ωB97M(2)//PBE0-D3(BJ) gives the gas-phase reaction GaCl3(thf) → GaCl3 + THF (thf: tetrahydrofuran) (remark: this method missed its lab check) a bond dissociation enthalpy at 298 K of 120.0 kJ mol⁻¹.

r²SCAN-D4//PBE0-D3(BJ) predicts that the gas-phase reaction HfF3Cl → HfF3 + Cl (remark: not checked against measurements) has a bond dissociation enthalpy at 298 K of 510.6 kJ mol⁻¹.

r²SCAN-D4//PBE0-D3(BJ) gives the gas-phase reaction Ta(NEt)I3 → Ta(NEt)I2 + I a bond dissociation enthalpy at 298 K of 330.4 kJ mol⁻¹.

CCSD(T)//PBE0-D3(BJ) gives the gas-phase reaction Bi(SMe)3 → Bi(SMe)2 + SMe (remark: not checked against measurements) a bond dissociation enthalpy at 298 K of 210.6 kJ mol⁻¹.

ωB97M-V//PBE0-D3(BJ) gives the gas-phase reaction ZrCl3(OAc) → ZrCl3 + OAc (remark: not checked against measurements) a bond dissociation enthalpy at 298 K of 519.7 kJ mol⁻¹, a Gibbs free energy of reaction at 298 K and 1 bar of 468 kJ mol⁻¹, a Gibbs free energy of reaction at 500 K and 1 bar of 432 kJ mol⁻¹ and a Gibbs free energy of reaction at 700 K and 1 bar of 396 kJ mol⁻¹.

r²SCAN-D4//PBE0-D3(BJ) gives the gas-phase reaction AlH3(py) → AlH3 + pyridine (py: pyridine) (remark: this method missed its lab check) a bond dissociation enthalpy at 298 K of 131.8 kJ mol⁻¹.

PBE0-D3(BJ) predicts that the gas-phase reaction Mg(SiH3)Cl → MgCl + SiH3 (remark: not checked against measurements) has a bond dissociation enthalpy at 298 K of 238.9 kJ mol⁻¹ and a ΔS(298 K, 1 bar) for the reaction of 143 J/(mol K).

ωB97M(2)//PBE0-D3(BJ) gives the gas-phase reaction Ru(triaz)3 → Ru(triaz)2 + triaz (triaz: 1,3-diisopropyltriazenido) (remark: not checked against measurements) a bond dissociation enthalpy at 298 K of 339.8 kJ mol⁻¹.